Calculated properties

Formula; Space group; Case; Theory; Remark; Axial component of the ⁴⁷Ti hyperfine tensor, (A∥ − a_iso)/2 [MHz]
monoclinic HfO2; P21/c; O vacancy defect neighboring Ti incorporated on the Hf sublattice (VO–TiHf), charge -1, spin 1/2, on the O site with 3 Hf at a mean 2.08 Å, about C1 symmetry, nucleus: Ti with 6 O at 2.04 to 2.41 Å, part of the defect and with the most spin; PBEsol on HSE06 geometries; "transition-metal guests' couplings missed their lab check; the orbital term is left out, and may be large"; 12.6